Crystal & Space group & System & Method & Remark & Average electron effective mass [m_e] & lab value \\
\hline
KYTe2 & R-3m & on the lattice of KLaTe2 & LAK & - & 0.63 & - \\
cubic boron arsenide & - & - & GLLB-SC & - & 0.29 & - \\
SnO$_2$ (stannic oxide) & P$\bar{3}$m1, trigonal & - & r2SCAN+D3(BJ) & - & 0.30 & SnO2 (P42/mnm): electron mass = 0.3 m_e (density-of-states) \\
orthorhombic BaBr2 & Pnma & - & SCAN & - & 0.64 & - \\
rock-salt SrO & Fm-3m & +2.25% biaxial strain in the (001) plane & GLLB-SC & - & 0.59 & unstrained SrO (Fm-3m): electron mass = 0.77 m_e (polaron, Hall mobility) \\
O3-NaRhO$_2$ & - & (0001) in-plane biaxial strain of -1.5% & MS2 & - & 0.79 & - \\
ScAlGaN3 & P3m1 & - & DFT (PBEsol) & - & 0.46 & - \\
K$_4$H$_3$I & Pm$\bar{3}$m, cubic & - & DFT (PBEsol) & - & 0.55 & - \\
alpha-boron & - & (0001) in-plane biaxial strain of -1% & vdW-DF2 & doubtful & 1.55 & unstrained B (β-rhombohedral, R-3m): electron mass = 4.5 m_e \\
AlBN$_2$ & P3m1, trigonal & -2.25% [1$\bar{1}$00] uniaxial strain & DFT (r2SCAN) & doubtful & 0.49 & - \\
InAl$_2$As$_3$ & I$\bar{4}$m2, tetragonal & - & DFT (PBEsol) & - & 0.07 & - \\
ordered Sc$_{0.5}$In$_{0.25}$Al$_{0.25}$N & R3m, rhombohedral & - & PW91 & - & 0.44 & - \\